DFT results

Nb14CoB30 in P6/mmm / DFT (r2SCAN) / net magnetic moment μ: 0.0 μ_B/atom